An O atom (neighbours Zn at 1.97 Å (which has 3 O), Zn at 1.97 Å (4 O), Zn at 2.11 Å (4 O), In at 2.15 Å (5 O); 3.37 Å from the defect) at an O vacancy (charge +1; the missing O was bonded to 1 In and 3 Zn; nearest metals Zn at 1.7 Å, Zn at 2.3 Å, Zn at 2.4 Å, In at 2.6 Å and Zn at 3.3 Å) in In-Zn-O in the amorphous phase (In:Zn at. ratio 1:5) was studied in HSE06 on r2SCAN geometries (remark: a learned potential made the glass; this form is never the stable one in HSE06), where its net s spin on the atom (in its PAW sphere) equals 0.006 electrons and its net p spin on the atom (in its PAW sphere) equals 0.066 electrons.
An O atom (neighbours Ga at 1.82 Å (which has 3 O), Ga at 1.88 Å (4 O), In at 2.21 Å (5 O); 2.78 Å from the defect) at an O vacancy (charge +1; the missing O was bonded to 2 In and 1 Ga; nearest metals Ga at 1.9 Å, In at 2.0 Å, In at 2.5 Å, Ga at 3.3 Å and In at 3.7 Å) in reduced-density amorphous InGaZnO4 (ρ = 4.75 g cm⁻³) was studied in HSE06 on r2SCAN geometries (remark: a learned potential made the glass; this form is never the stable one in HSE06), where its net s spin on the atom (in its PAW sphere) equals 0.004 electrons and its net p spin on the atom (in its PAW sphere) equals 0.056 electrons.
Within LAK on r2SCAN geometries, an In atom (neighbours O at 2.09, 2.18, 2.22, 2.22, 2.22 and 2.41 Å; nearest metal Ga at 3.26 Å; 6.27 Å from the defect) at an O vacancy holding one H (charge 0; as H on metal; the missing O was bonded to 1 In, 1 Ga and 1 Zn; nearest metals Zn at 1.9 Å, Ga at 1.9 Å, In at 2.2 Å, Ga at 3.3 Å and Ga at 3.8 Å) in a-In–Ga–Zn–O with cation ratio In:Ga:Zn = 3:2:1 (remark: a learned potential made the glass; this form is never the stable one in HSE06) is found to have a net s spin on the atom (in its PAW sphere) of 0.003 electrons, a net p spin on the atom (in its PAW sphere) of 0.002 electrons and a net d spin on the atom (in its PAW sphere) of 0.001 electrons.
A Ga atom (neighbours O at 1.86, 1.87, 1.88 and 1.89 Å; nearest metal Ga at 3.12 Å; 2.38 Å from the defect) at interstitial H (charge 0; as unbonded H; nearest metals Ga at 2.4 Å, Ga at 2.7 Å, Ga at 2.8 Å, Ga at 2.9 Å and Ga at 3.0 Å) in amorphous Ga2O3 was studied in HSE06 on r2SCAN geometries (remark: a learned potential made the glass; this form is never the stable one in HSE06), where its net s spin on the atom (in its PAW sphere) equals -0.003 electrons, its net p spin on the atom (in its PAW sphere) equals -0.002 electrons and its net d spin on the atom (in its PAW sphere) equals 0.004 electrons.
Within LAK on r2SCAN geometries, a Ga atom (neighbours O at 1.81, 1.83, 1.86 and 1.91 Å; nearest metal Zn at 2.91 Å; 3.21 Å from the defect) at interstitial H (charge 0; as H on metal; nearest metals Zn at 1.7 Å, Zn at 1.9 Å, Zn at 2.9 Å, Zn at 3.0 Å and Ga at 3.1 Å) in Ga-Zn-O in the amorphous phase (Ga:Zn at. ratio 1:2) (remark: a learned potential made the glass; this form is never the stable one in HSE06) is found to have a net s spin on the atom (in its PAW sphere) of -0.002 electrons, a net p spin on the atom (in its PAW sphere) of -0.002 electrons and a net d spin on the atom (in its PAW sphere) of 0.002 electrons.
An O atom (neighbours Ga at 1.84 Å (which has 3 O), Ga at 1.84 Å (4 O), Ga at 2.06 Å (5 O); 2.89 Å from the defect) at an O vacancy (charge +1; the missing O was bonded to 1 In and 2 Ga; nearest metals Ga at 1.5 Å, Ga at 1.8 Å, In at 2.2 Å, Ga at 3.4 Å and In at 3.4 Å) in a-In–Ga–Zn–O with cation ratio In:Ga:Zn = 1:4:1 was studied in HSE06 on r2SCAN geometries (remark: a learned potential made the glass; this form is never the stable one in HSE06), where its net s spin on the atom (in its PAW sphere) equals 0.006 electrons and its net p spin on the atom (in its PAW sphere) equals 0.045 electrons.
Within r2SCAN meta-GGA, a Ga atom (neighbours O at 1.83, 1.84, 1.86 and 1.87 Å; H at 2.14 Å; nearest metal Ga at 3.20 Å; 2.14 Å from the defect) at interstitial H (charge 0; as H on metal; nearest metals Ga at 2.0 Å, Ga at 2.1 Å, Ga at 2.3 Å, Ga at 2.5 Å and Ga at 3.0 Å) in Ga-Zn-O in the amorphous phase (Ga:Zn at. ratio 5:1) (remark: a learned potential made the glass; this form is never the stable one in HSE06) is found to have a net s spin on the atom (in its PAW sphere) of -0.005 electrons, a net p spin on the atom (in its PAW sphere) of -0.007 electrons and a net d spin on the atom (in its PAW sphere) of 0.003 electrons.
Within HSE06 on r2SCAN geometries, a Zn atom (neighbours O at 1.89, 1.93, 2.01 and 2.01 Å; nearest metal Ga at 2.81 Å; 4.57 Å from the defect) at an O vacancy (charge +1; the missing O was bonded to 2 Ga and 1 Zn; nearest metals Ga at 1.7 Å, Ga at 1.8 Å, Zn at 2.6 Å, Zn at 3.2 Å and Ga at 3.3 Å) in a-In–Ga–Zn–O with cation ratio In:Ga:Zn = 1:3:6 (remark: a learned potential made the glass; this form is never the stable one in HSE06) is found to have a net s spin on the atom (in its PAW sphere) of 0.001 electrons, a net p spin on the atom (in its PAW sphere) of 0.002 electrons and a net d spin on the atom (in its PAW sphere) of 0.001 electrons.
A Zn atom (neighbours O at 1.89, 1.92, 2.03 and 2.13 Å; H at 1.80 Å; nearest metal Zn at 2.94 Å; 1.8 Å from the defect) at interstitial H (charge 0; as H on metal; nearest metals Zn at 1.8 Å, In at 2.0 Å, Zn at 3.1 Å, In at 3.1 Å and Zn at 3.1 Å) in a-In–Ga–Zn–O with cation ratio In:Ga:Zn = 4:2:3 was studied in LAK on r2SCAN geometries (remark: a learned potential made the glass; the structure isn't a minimum in HSE06; this form is never the stable one in HSE06), where its net s spin on the atom (in its PAW sphere) equals -0.013 electrons, its net p spin on the atom (in its PAW sphere) equals -0.012 electrons and its net d spin on the atom (in its PAW sphere) equals 0.104 electrons.
Within r2SCAN meta-GGA, a Zn atom (neighbours O at 1.90, 1.98 and 2.00 Å; nearest metal Zn at 2.80 Å; 1.91 Å from the defect) at an O vacancy (charge +1; the missing O was bonded to 1 In and 2 Zn; nearest metals Zn at 1.7 Å, Zn at 1.9 Å, In at 2.4 Å, In at 3.4 Å and Zn at 3.6 Å) in In-Zn-O in the amorphous phase (In:Zn at. ratio 1:1) (remark: a learned potential made the glass; it may ionize in a larger cell; this form is never the stable one in HSE06) is found to have a net s spin on the atom (in its PAW sphere) of 0.036 electrons, a net p spin on the atom (in its PAW sphere) of 0.044 electrons and a net d spin on the atom (in its PAW sphere) of 0.009 electrons.
Within r2SCAN meta-GGA, an In atom (neighbours O at 2.09, 2.14 and 2.15 Å; nearest metal Ga at 2.95 Å; 1.79 Å from the defect) with the most spin in its sphere at an O vacancy holding one H (charge 0; as H on metal; the missing O was bonded to 2 In and 1 Ga; nearest metals Ga at 1.6 Å, In at 1.8 Å, In at 3.2 Å, Ga at 3.2 Å and Zn at 3.5 Å) in a-In–Ga–Zn–O with cation ratio In:Ga:Zn = 2:1:2 (remark: a learned potential made the glass; this form is never the stable one in HSE06) is found to have a net s spin on the atom (in its PAW sphere) of 0.169 electrons, a net p spin on the atom (in its PAW sphere) of 0.097 electrons and a net d spin on the atom (in its PAW sphere) of 0.000 electrons.
Within LAK on r2SCAN geometries, an In atom (neighbours O at 2.08, 2.08, 2.11, 2.28, 2.37 and 2.60 Å; nearest metal Zn at 3.09 Å; 4.84 Å from the defect) at an O vacancy (charge +1; the missing O was bonded to 2 In and 1 Ga; nearest metals Ga at 1.8 Å, In at 2.0 Å, In at 2.9 Å, In at 3.3 Å and Zn at 3.3 Å) in a-In–Ga–Zn–O with cation ratio In:Ga:Zn = 3:1:1 (remark: a learned potential made the glass; this form is never the stable one in HSE06) is found to have a net s spin on the atom (in its PAW sphere) of 0.004 electrons, a net p spin on the atom (in its PAW sphere) of 0.001 electrons and a net d spin on the atom (in its PAW sphere) of 0.000 electrons.
An O atom (neighbours Ga at 1.85 Å (which has 3 O), Ga at 1.87 Å (4 O), Ga at 2.06 Å (6 O); 2.7 Å from the defect) at an O vacancy (charge +1; the missing O was bonded to 1 In and 2 Ga; nearest metals Ga at 1.5 Å, Ga at 1.9 Å, In at 2.4 Å, Ga at 3.5 Å and Ga at 3.5 Å) in In-Ga-O in the amorphous phase (In:Ga at. ratio 1:2) was studied in HSE06 on r2SCAN geometries (remark: a learned potential made the glass; this form is never the stable one in HSE06), where its net s spin on the atom (in its PAW sphere) equals 0.004 electrons and its net p spin on the atom (in its PAW sphere) equals 0.062 electrons.
Within r2SCAN meta-GGA, an O atom (neighbours Ga at 1.80 Å (which has 4 O), Zn at 1.89 Å (3 O), Zn at 2.05 Å (4 O); 2.66 Å from the defect) at an O vacancy holding two H (charge +1; as two H on metals; the missing O was bonded to 2 In, 1 Ga and 1 Zn; nearest metals In at 2.1 Å, In at 2.1 Å, Ga at 2.3 Å, Zn at 2.8 Å and Ga at 3.3 Å) in a-In–Ga–Zn–O with cation ratio In:Ga:Zn = 3:1:2 (remark: a learned potential made the glass; this form is never the stable one in HSE06) is found to have a net s spin on the atom (in its PAW sphere) of 0.003 electrons and a net p spin on the atom (in its PAW sphere) of 0.091 electrons.
An In atom (neighbours O at 2.10, 2.15, 2.16, 2.24, 2.25 and 2.61 Å; nearest metal Zn at 3.07 Å; 4.89 Å from the defect) at an O vacancy (charge +1; the missing O was bonded to 1 In and 2 Zn; nearest metals In at 1.4 Å, Zn at 2.5 Å, Zn at 2.8 Å, In at 3.0 Å and Zn at 3.2 Å) in a-In–Ga–Zn–O with cation ratio In:Ga:Zn = 2:1:3 was studied in r2SCAN meta-GGA (remark: a learned potential made the glass; this form is never the stable one in HSE06), where its net s spin on the atom (in its PAW sphere) equals 0.002 electrons, its net p spin on the atom (in its PAW sphere) equals 0.001 electrons and its net d spin on the atom (in its PAW sphere) equals 0.000 electrons.
An In atom (neighbours O at 2.07, 2.11, 2.11, 2.18, 2.40 and 2.44 Å; nearest metal In at 3.12 Å; 4.98 Å from the defect) at an O vacancy holding one H (charge 0; as H on metal; the missing O was bonded to 3 In and 1 Zn; nearest metals Zn at 2.1 Å, In at 2.1 Å, In at 2.2 Å, In at 2.4 Å and In at 3.4 Å) in In-Zn-O in the amorphous phase (In:Zn at. ratio 5:1) was studied in LAK on r2SCAN geometries (remark: a learned potential made the glass; it may ionize in a larger cell; this form is never the stable one in HSE06), where its net s spin on the atom (in its PAW sphere) equals 0.002 electrons, its net p spin on the atom (in its PAW sphere) equals 0.001 electrons and its net d spin on the atom (in its PAW sphere) equals 0.000 electrons.
An O atom (neighbours Ga at 1.88 Å (which has 4 O), Ga at 1.92 Å (4 O), Ga at 1.96 Å (4 O); 1.71 Å from the defect) at an O vacancy (charge +1; the missing O was bonded to 3 Ga; nearest metals Ga at 1.8 Å, Ga at 1.8 Å, Ga at 2.1 Å, Ga at 3.6 Å and Ga at 3.7 Å) in In-Ga-O in the amorphous phase (In:Ga at. ratio 1:5) was studied in HSE06 on r2SCAN geometries (remark: a learned potential made the glass; this form is never the stable one in HSE06), where its net s spin on the atom (in its PAW sphere) equals 0.011 electrons and its net p spin on the atom (in its PAW sphere) equals 0.037 electrons.
An O atom (neighbours Ga at 1.90 Å (which has 4 O), Zn at 1.95 Å (3 O), Zn at 2.03 Å (4 O), Zn at 2.14 Å (4 O); 3.86 Å from the defect) at an O vacancy holding one H (charge 0; as H on metal; the missing O was bonded to 2 Ga and 1 Zn; nearest metals Ga at 1.6 Å, Ga at 1.9 Å, Zn at 2.5 Å, Zn at 3.0 Å and Zn at 3.3 Å) in amorphous Ga-Zn oxide (Ga:Zn = 1:1) was studied in HSE06 on r2SCAN geometries (remark: a learned potential made the glass; this form is never the stable one in HSE06), where its net s spin on the atom (in its PAW sphere) equals 0.003 electrons and its net p spin on the atom (in its PAW sphere) equals 0.040 electrons.
Within HSE06 on r2SCAN geometries, an O atom (neighbours Zn at 1.95 Å (which has 4 O), Zn at 1.98 Å (4 O), Zn at 2.02 Å (4 O), In at 2.27 Å (4 O); 2.96 Å from the defect) at an O vacancy (charge +1; the missing O was bonded to 2 In and 1 Zn; nearest metals Zn at 1.8 Å, In at 2.2 Å, In at 2.3 Å, Zn at 3.2 Å and Zn at 3.3 Å) in amorphous In-Zn oxide (In:Zn = 1:3) (remark: a learned potential made the glass; it may ionize in a larger cell; this form is never the stable one in HSE06) is found to have a net s spin on the atom (in its PAW sphere) of 0.008 electrons and a net p spin on the atom (in its PAW sphere) of 0.061 electrons.
An O atom (neighbours Zn at 1.89 Å (which has 4 O), In at 2.04 Å (5 O), In at 2.17 Å (5 O); 2.78 Å from the defect) at an O vacancy (charge +1; the missing O was bonded to 3 In and 2 Zn; nearest metals Zn at 1.8 Å, In at 2.2 Å, In at 2.4 Å, Zn at 2.5 Å and In at 2.7 Å) in In-Zn-O in the amorphous phase (In:Zn at. ratio 1:2) was studied in LAK on r2SCAN geometries (remark: a learned potential made the glass; it may ionize in a larger cell; this form is never the stable one in HSE06), where its net s spin on the atom (in its PAW sphere) equals 0.003 electrons and its net p spin on the atom (in its PAW sphere) equals 0.036 electrons.
A Zn atom (neighbours O at 1.92, 1.96, 1.97 and 2.10 Å; nearest metal Ga at 2.89 Å; 4.57 Å from the defect) at an O vacancy (charge +1; the missing O was bonded to 1 In and 2 Ga; nearest metals Ga at 1.7 Å, In at 2.7 Å, Ga at 2.9 Å, Ga at 3.0 Å and Zn at 3.1 Å) in a-In–Ga–Zn–O with cation ratio In:Ga:Zn = 1:2:1 was studied in HSE06 on r2SCAN geometries (remark: a learned potential made the glass; this form is never the stable one in HSE06), where its net s spin on the atom (in its PAW sphere) equals 0.002 electrons, its net p spin on the atom (in its PAW sphere) equals 0.002 electrons and its net d spin on the atom (in its PAW sphere) equals 0.001 electrons.
An O atom (neighbours Ga at 1.85 Å (which has 3 O), Ga at 1.97 Å (5 O), Zn at 2.06 Å (4 O), Ga at 2.17 Å (5 O); 3.34 Å from the defect) at an O vacancy (charge +1; the missing O was bonded to 2 Ga and 2 Zn; nearest metals Ga at 1.8 Å, Zn at 2.1 Å, Ga at 2.4 Å, Zn at 2.5 Å and Ga at 3.4 Å) in Ga-Zn-O in the amorphous phase (Ga:Zn at. ratio 2:1) was studied in LAK on r2SCAN geometries (remark: a learned potential made the glass; this form is never the stable one in HSE06), where its net s spin on the atom (in its PAW sphere) equals 0.006 electrons and its net p spin on the atom (in its PAW sphere) equals 0.053 electrons.
An O atom (neighbours Ga at 1.89 Å (which has 3 O), Zn at 1.99 Å (4 O), Zn at 2.02 Å (4 O), Zn at 2.11 Å (4 O); 3.04 Å from the defect) at an O vacancy (charge +1; the missing O was bonded to 1 In, 1 Ga and 1 Zn; nearest metals Ga at 1.8 Å, Zn at 2.1 Å, In at 2.4 Å, Zn at 3.3 Å and Zn at 3.8 Å) in a-In–Ga–Zn–O with cation ratio In:Ga:Zn = 5:1:6 was studied in HSE06 on r2SCAN geometries (remark: a learned potential made the glass; it may ionize in a larger cell; this form is never the stable one in HSE06), where its net s spin on the atom (in its PAW sphere) equals 0.008 electrons and its net p spin on the atom (in its PAW sphere) equals 0.055 electrons.
An In atom (neighbours O at 2.05, 2.12, 2.19 and 2.24 Å; H at 1.89 and 1.94 Å; nearest metal Zn at 2.96 Å; 1.83 Å from the defect) at an O vacancy holding two H (charge +1; as two H on metals; the missing O was bonded to 1 In, 1 Ga and 2 Zn; nearest metals In at 1.8 Å, Zn at 2.2 Å, Zn at 2.2 Å, Ga at 2.3 Å and Zn at 3.5 Å) in a-In–Ga–Zn–O with cation ratio In:Ga:Zn = 2:1:1 was studied in HSE06 on r2SCAN geometries (remark: a learned potential made the glass; the structure isn't a minimum in HSE06; this form is never the stable one in HSE06), where its net s spin on the atom (in its PAW sphere) equals -0.019 electrons, its net p spin on the atom (in its PAW sphere) equals -0.009 electrons and its net d spin on the atom (in its PAW sphere) equals 0.026 electrons.